[PBEsol] TlSbPBr [R3m, no. 160]: lowest optical phonon frequency at Γ (imaginary shown as negative) = 47.85 1/cm
[r²SCAN] Sc3In2N5 [C2/m]: lowest optical phonon frequency at Γ (imaginary shown as negative) = 117.5 1/cm
[PBEsol] ordered WGe0.5Si1.5 [Amm2, no. 38]: lowest optical phonon frequency at Γ (imaginary shown as negative) = 137.5 1/cm
[PBEsol] In6P5As [Cm]: lowest optical phonon frequency at Γ (imaginary shown as negative) = 49.71 1/cm
[SevenNet-l3i5 (machine-learned potential)] SnSi2Ge3 [Imm2]: lowest optical phonon frequency at Γ (imaginary shown as negative) = 73.92 1/cm
[PBE+D3(BJ)] SbNbS4 [P2/m, no. 10]: lowest optical phonon frequency at Γ (imaginary shown as negative) = -25.19 1/cm
[PET-OMat-S (machine-learned potential)] Ru-Cu-Al compound RuCuAl4 [I422, no. 97]: lowest optical phonon frequency at Γ (imaginary shown as negative) = 101.5 1/cm
[PET-OMAD-S (machine-learned potential)] YPbPS [P4/mmm, no. 123]: lowest optical phonon frequency at Γ (imaginary shown as negative) = 51.12 1/cm
[PBEsol] Bi3SbS3Te3 [Cm, no. 8]: lowest optical phonon frequency at Γ (imaginary shown as negative) = 35.52 1/cm
[r²SCAN] ordered K0.4Na0.6Cl [I4/mmm, no. 139]: lowest optical phonon frequency at Γ (imaginary shown as negative) = 40.33 1/cm
[PET-OMat-S+D3(BJ) (machine-learned potential)] Bi2Sb4Se3Te6 [C2/m, no. 12]: lowest optical phonon frequency at Γ (imaginary shown as negative) = 34.40 1/cm
[Stillinger-Weber (force field)] Hg2Zn3S4Se [Imm2]: lowest optical phonon frequency at Γ (imaginary shown as negative) = 42.52 1/cm
[PET-OMAD-S (machine-learned potential)] SrAg2Hg [Cmcm]: lowest optical phonon frequency at Γ (imaginary shown as negative) = 43.24 1/cm
[PET-OMat-S (machine-learned potential)] PdNiGeSi [P2_1/m, no. 11]: lowest optical phonon frequency at Γ (imaginary shown as negative) = 95.42 1/cm
[PET-MAD-S 1.6 (machine-learned potential)] hafnium titanium nitride (HfTi2N3) [P-3m1, no. 164]: lowest optical phonon frequency at Γ (imaginary shown as negative) = 129.7 1/cm
[MACE-MPA-0 (machine-learned potential)] SiCO4 [C222_1, no. 20]: lowest optical phonon frequency at Γ (imaginary shown as negative) = 83.69 1/cm
[PET-OMat-S+D3(BJ) (machine-learned potential)] W2MoS4Se2 [Cm, no. 8]: lowest optical phonon frequency at Γ (imaginary shown as negative) = 103.1 1/cm
[MACE-MPA-0+D3(BJ) (machine-learned potential)] ordered ZrS0.5Se1.5 [Cm, no. 8]: lowest optical phonon frequency at Γ (imaginary shown as negative) = 47.91 1/cm
[MACE-MPA-0 (machine-learned potential)] Ni3Ga2Sb2 [C2/m]: lowest optical phonon frequency at Γ (imaginary shown as negative) = 71.43 1/cm
[PBEsol] InGaNAs [P3m1, no. 156]: lowest optical phonon frequency at Γ (imaginary shown as negative) = 67.28 1/cm
[PET-OMat-S (machine-learned potential)] MoSi2C3 [Imm2]: lowest optical phonon frequency at Γ (imaginary shown as negative) = 150.3 1/cm
[MACE-MPA-0+D3(BJ) (machine-learned potential)] Sn3S2Se4 [Cm, no. 8]: lowest optical phonon frequency at Γ (imaginary shown as negative) = 49.56 1/cm
[SevenNet-0 (machine-learned potential)] lead tin oxide (PbSn3O8) [Cmmm, no. 65]: lowest optical phonon frequency at Γ (imaginary shown as negative) = 89.03 1/cm
[PET-OMat-S (machine-learned potential)] ruthenium palladium silicide (RuPdSi4) [R-3m, no. 166]: lowest optical phonon frequency at Γ (imaginary shown as negative) = 60.04 1/cm
[PBE+D3(BJ)] antimony telluride (Sb2Te3) [Pnma, no. 62]: lowest optical phonon frequency at Γ (imaginary shown as negative) = 12.07 1/cm
[PET-OMAD-S (machine-learned potential)] In4AlP4As [R3m, no. 160]: lowest optical phonon frequency at Γ (imaginary shown as negative) = 34.86 1/cm
[EAM (force field)] CoPdNi [I4mm]: lowest optical phonon frequency at Γ (imaginary shown as negative) = 136.6 1/cm
[PET-OMat-S (machine-learned potential)] RhAuPb4 [I422]: lowest optical phonon frequency at Γ (imaginary shown as negative) = 33.35 1/cm
[MEAM (force field)] Pt-Cu compound PtCu4 [Immm, no. 71]: lowest optical phonon frequency at Γ (imaginary shown as negative) = 81.02 1/cm
[SevenNet-l3i5 (machine-learned potential)] Ru-Rh compound Ru3Rh [Pmmn, no. 59]: lowest optical phonon frequency at Γ (imaginary shown as negative) = 65.20 1/cm
[PET-OMAD-S+D3(BJ) (machine-learned potential)] BiSbSe2Te [C2/m, no. 12]: lowest optical phonon frequency at Γ (imaginary shown as negative) = 37.71 1/cm
[PET-OMat-S (machine-learned potential)] chromium platinum telluride (CrPtTe2) [P-3m1, no. 164]: lowest optical phonon frequency at Γ (imaginary shown as negative) = 45.68 1/cm